| Crystal | System | Functional | Remark | Result |
|---|---|---|---|---|
| OH-terminated amorphous SiO2 (4.1 OH nm⁻²) | reaction O-H* + Ru(EtCp)2 → O-Ru(EtCp)* + EtCpH (Ru(EtCp)2 = bis(ethylcyclopentadienyl)ruthenium) at a full inhibitor layer of methanesulfonic acid (bound by MeSO3H + OH* → CH3SO3* + H2O; 3.4 per nm²), less one molecule per cell,, 1.45 nm² supercell, gas pressure 10 Pa | transition-state theory on HSE06-D3(BJ)//r²SCAN+rVV10 | not checked against measurements; from a constrained structure, not a true saddle; one patch of a glass that a learned potential made; the slab has a lower form; with estimated vibrations | Arrhenius activation energy of the reaction from the adsorbed state (250 °C) 3.13 eV; log10 of the rate constant of the reaction from the adsorbed state in s⁻¹ (250 °C) -19.1; log10 of the reverse rate constant in s⁻¹ (250 °C) 3.6; log10 of the reaction probability per collision (250 °C) -29.3 |
| bare Ru(0001) | reaction RuO4 → RuO3* + O* at a full inhibitor layer of butanal (bound by butanal → C4H7O* + ½ H2; 3.8 per nm²), 1.57 nm² cell, gas at 10 Pa | transition-state theory on r²SCAN+rVV10 | not checked against measurements; from a constrained structure, not a true saddle; the adsorbed precursor is ionized, so this holds only at about one per cell; the inhibitors move aside, over an unknown barrier; the rate leaves out the wait in a deeper state, so may be far too fast; the top may be a constrained point on the way into the layer; with estimated vibrations | Arrhenius activation energy of the reaction from the adsorbed state (250 °C) 0.54 eV; log10 of the prefactor of the reaction from the adsorbed state in s⁻¹ (250 °C) 12.1; log10 of the rate constant of the reaction from the adsorbed state in s⁻¹ (250 °C) 6.8 |
| OH-terminated amorphous Al2O3 (7.2 OH nm⁻²) | reaction O-H* + MoO2Cl2 → O-MoO2Cl* + HCl at a full inhibitor layer of bis(dimethylamino)dimethylsilane (bound by SiMe2(NMe2)2 + H* → SiC4H12N* + C2H7N; 1.8 per nm²), 1.11 nm² supercell, gas pressure 10 Pa | transition-state theory on optB88-vdW//r²SCAN+rVV10 | not checked against measurements; one patch of a glass that a learned potential made; the slab has a lower form; with estimated vibrations | Arrhenius activation energy of the reaction from the adsorbed state (400 °C) 1.08 eV; log10 of the rate constant of the reaction from the adsorbed state in s⁻¹ (400 °C) 5.1; log10 of the reverse rate constant in s⁻¹ (400 °C) 8.5; log10 of the reaction probability per collision (400 °C) -1.9 |
| a-Si3N4 surface bearing 4.3 NH2 groups and 4.3 NH groups per nm² | reaction N-H* + Ru(EtCp)2 → N-Ru(EtCp)* + EtCpH (Ru(EtCp)2 = bis(ethylcyclopentadienyl)ruthenium) at a full inhibitor layer of benzoic acid (bound by PhCOOH + NH2* → C7H5O2* + NH3; 4.3 per nm²), 1.16 nm² supercell, gas pressure 10 Pa | transition-state theory on r²SCAN+rVV10 | not checked against measurements; from a constrained structure, not a true saddle; its edge-sharing tetrahedra may be unusually reactive; one patch of a glass that a learned potential made; the slab has a lower form; with estimated vibrations | Arrhenius activation energy of the reaction from the adsorbed state (250 °C) 9.80 eV; log10 of the prefactor of the reaction from the adsorbed state in s⁻¹ (250 °C) 12.9; log10 of the rate constant of the reaction from the adsorbed state in s⁻¹ (250 °C) -81.5; log10 of the reaction probability per collision (250 °C) -94.0 |
| OH-terminated amorphous HfO2 (6.7 OH nm⁻²) | reaction Hf(NMe2)4 → HfC8H24N4(H)* (in which the surface's O-H bond parts, with what it took from the surface in brackets; Hf(NMe2)4 = tetrakis(dimethylamido)hafnium) at a full inhibitor layer of trimethoxy(propyl)silane (bound by Si(nPr)(OMe)3 + H* → SiC5H13O2* + CH4O; 2.5 per nm²), 1.19 nm² supercell, gas pressure 10 Pa | transition-state theory on rev-vdW-DF2//r²SCAN+rVV10 | not checked against measurements; an unconfirmed saddle; one patch of a glass that a learned potential made; with estimated vibrations | Arrhenius activation energy of the reaction from the adsorbed state (250 °C) 1.27 eV; log10 of the rate constant of the reaction from the adsorbed state in s⁻¹ (250 °C) -2.4; log10 of the reverse rate constant in s⁻¹ (250 °C) 11.6; log10 of the forward rate per site in s⁻¹, ignoring the reverse reaction (250 °C) -12.9 |
| W (110), bare | reaction Hf(NMe2)4 → C8H23HfN4* + H* (by C-H scission; Hf(NMe2)4 = tetrakis(dimethylamido)hafnium) at a full inhibitor layer of 1-hexyne (bound by BuCCH → C6H9* + ½ H2; 5.4 per nm²), 1.48 nm² supercell, gas pressure 10 Pa | transition-state theory on optB88-vdW//r²SCAN+rVV10 | not checked against measurements; from a constrained structure, not a true saddle; with estimated vibrations | Arrhenius activation energy of the reaction from the adsorbed state (250 °C) 4.91 eV; log10 of the rate constant of the reaction from the adsorbed state in s⁻¹ (250 °C) -38.8; log10 of the reaction probability per collision (250 °C) -50.8 |
| bare TiN(100) slab | reaction Mo(NtBu)2(NMe2)2 → Mo(NtBu)2(NMe2)* + NMe2* (Mo(NtBu)2(NMe2)2 = bis(tert-butylimido)bis(dimethylamido)molybdenum) at a full inhibitor layer of pyridine (bound by pyridine → C5H4N* + ½ H2; 4.5 per nm²), 1.78 nm² supercell, gas pressure 10 Pa | transition-state theory on r²SCAN+rVV10 | not checked against measurements; a structure isn't fully relaxed; from a constrained structure, not a true saddle; with estimated vibrations | Arrhenius activation energy of the reaction from the adsorbed state (250 °C) 3.95 eV; log10 of the prefactor of the reaction from the adsorbed state in s⁻¹ (250 °C) 8.6; log10 of the rate constant of the reaction from the adsorbed state in s⁻¹ (250 °C) -29.5; log10 of the reaction probability per collision (250 °C) -43.4 |